1. Sc3Ir2NiSn3 [P31m], neutral Sn vacancy, 27-atom cell: LAK DOS within ~0.4 eV of EF 0.414 states/eV per atom
2. cubic ZnAu7 [Fm-3m, No. 225], silver replacing zinc, site fraction 1/4: SCAN+rVV10 DOS within ~0.4 eV of EF 0.297 states/eV per atom
3. Si4GeSn3 [P3m1]: r²SCAN DOS within ~0.4 eV of EF 0.066 states/eV per atom
4. Mn2Co2SiGe [Pmn21]: r²SCAN (remark: doubtful: the average over energy may be far from the value at the Fermi level itself, and can even change the other way) DOS within ~0.4 eV of EF 0.305 states/eV per atom
5. monoclinic Ga2Cu9Sc [C2/m, No. 12], zinc replacing gallium, site fraction 1/6: r²SCAN DOS within ~0.4 eV of EF 0.445 states/eV per atom
6. tetragonal GaAuNi2 [P4/mmm, No. 123]: HSE06 DOS within ~0.4 eV of EF 0.300 states/eV per atom
7. tetragonal Pt4Y2Ge3Si [P-4m2, No. 115]: r²SCAN+D3(BJ)-ATM DOS within ~0.4 eV of EF 0.443 states/eV per atom
8. tetragonal Ti3Si2 [P4/mbm, No. 127], neutral nitrogen at an interstitial site, supercell of 30 atoms: PBEsol DOS within ~0.4 eV of EF 0.627 states/eV per atom
9. tetragonal Mo2LaSi2C [P4/mmm, No. 123]: v2-sregTM DOS within ~0.4 eV of EF 0.499 states/eV per atom
10. rhombohedral Co6Ti7 [R-3m, No. 166], neutral titanium-site vacancy (6-fold site), supercell of 52 atoms: BEEF-vdW DOS within ~0.4 eV of EF 1.147 states/eV per atom
11. LaPtSiGe [Amm2]: mBEEF DOS within ~0.4 eV of EF 0.344 states/eV per atom
12. MgTiPd2 [Cmmm]: r²SCAN-L DOS within ~0.4 eV of EF 0.838 states/eV per atom
13. trigonal Al2Ga3Y [P-3m1, No. 164], neutral yttrium-site vacancy, supercell of 36 atoms: HISS (remark: doubtful) DOS within ~0.4 eV of EF 0.326 states/eV per atom
14. RuBiPb [Fdd2]: PBEsol DOS within ~0.4 eV of EF 0.718 states/eV per atom, Voigt–Reuss–Hill shear modulus 35.38 GPa, polycrystalline Young's modulus (Hill) 93.14 GPa, highest Gamma-point phonon wavenumber of the calculated cell 202.8 cm^-1, VRH Poisson's ratio 0.316, polycrystalline longitudinal sound velocity 3.307 km s⁻¹
15. orthorhombic Cu6Co3TiZr2 [Fmmm, No. 69]: LDA DOS within ~0.4 eV of EF 0.397 states/eV per atom
16. cubic NiTi2 [Fd-3m, No. 227], palladium replacing nickel, site fraction 1/8: HSE06 DOS within ~0.4 eV of EF 0.509 states/eV per atom
17. orthorhombic Cu2LaAs2 [Fmmm, No. 69]: mBEEF DOS within ~0.4 eV of EF 0.360 states/eV per atom
18. LaY3Ni8 [Cm]: PBEsol DOS within ~0.4 eV of EF 0.653 states/eV per atom
19. triclinic ZnTi8Sb2 [P-1, No. 2], neutral titanium-site vacancy (site 2 of 4), supercell of 33 atoms: HSE06 (remark: doubtful: the average over energy may be far from the value at the Fermi level itself, and can even change the other way) DOS within ~0.4 eV of EF 0.678 states/eV per atom
20. AlHf2N MAX phase [P6_3/mmc, No. 194], neutral nitrogen-site vacancy, supercell of 32 atoms: rev-vdW-DF2 DOS within ~0.4 eV of EF 0.441 states/eV per atom
21. monoclinic Nb2Ta4C5 [C2/m, No. 12], chlorine replacing carbon (site 3 of 3), x_Cl = 20%: LDA DOS within ~0.4 eV of EF 0.448 states/eV per atom
22. trigonal TaZr2Hf2S10 [P-3m1, No. 164]: MS1 DOS within ~0.4 eV of EF 0.207 states/eV per atom
23. Ni6GeTe2 [I4mm]: HSE06 DOS within ~0.4 eV of EF 0.382 states/eV per atom
24. Sc4AuCu2Ga [R-3m]: r²SCAN+SOC DOS within ~0.4 eV of EF 0.646 states/eV per atom